First-principles data

DD-RSH-CAM predicts that a substitutional germanium impurity at the zirconium site (Ge_Zr) in zircon-type ZrSiO4 has a closest germanium–oxygen distance, charge state +2 of 1.84 Å, a magnitude of the Ge displacement from its lattice site for defect charge +2 of 0.52 Å, a closest germanium–oxygen distance, charge state 0 of 1.90 Å, a magnitude of the Ge displacement from its lattice site for defect charge 0 of 0.39 Å, a closest germanium–oxygen distance, charge state -2 of 2.26 Å and a magnitude of the Ge displacement from its lattice site for defect charge -2 of 0.01 Å.
r²SCAN predicts that Ge on Al's site in rhombohedral LaAlO3 [R-3c] (remark: this charge state isn't settled) has a closest germanium–oxygen distance, charge state 0 of 2.00 Å and a magnitude of the Ge displacement from its lattice site for defect charge 0 of 0.01 Å.